First-principles data

When the reaction B-O + H2S → B-SH + H-O of one molecule with one B-O bond in borophosphosilicate glass with a 3:2:14 molar ratio of boron to phosphorus to silicon (model composition Si28B6P4O75) (B–O scission at a site chosen as representative, 1.36 Å bond, target B bound to 3 O, leaving-group O shared by 1 B and 1 Si with a bridging angle of 137°) is calculated with r2SCAN on r2SCAN+rVV10 geometries (remark: not checked against measurements; the glass is a bond-switching model), the energy of the pre-reaction complex relative to the gas-phase molecule and the bare glass is 0.40 eV. We ran rev-vdW-DF2 on r2SCAN+rVV10 geometries on the reaction Si-O + H2S → Si-SH + H-O of one molecule with one Si-O bond in hydrogen-free silicon oxycarbide glass with 9 atomic percent carbon (simulated as Si42C10O64) (one bond selected for low E_TS, r = 1.68 Å, θ(Si–O–Si) = 125°, nearest neighbors of attacked Si: 3 O and 1 C, of leaving O: 2 Si) (remark: not checked against measurements; the glass is a bond-switching model) and found that its energy of the pre-reaction complex relative to the gas-phase molecule and the bare glass is -0.48 eV. When the reaction As-As + HF → As-F + H-As of one molecule with one As-As bond in As2Se3 (amorphous) (at a representative 2.52 Å bond whose attacked As binds 2 Se and 1 As and whose leaving As binds 2 Se and 1 As at 93° and 106° to the bond) is calculated with rev-vdW-DF2 on r2SCAN+rVV10 geometries (remark: not checked against measurements; a learned potential made the glass), the energy of the pre-reaction complex relative to the gas-phase molecule and the bare glass is -0.04 eV.